First-principles data

Formula, Space group, Theory, Remark, Energy relative to the composition-weighted average of TiCo2 and TiNi2 in their Fd-3m forms [meV per atom]
intermetallic Ti4CoNi7, P2/m, EAM (force field), doubtful: the cell and its end members may not have kept one structure, 0.098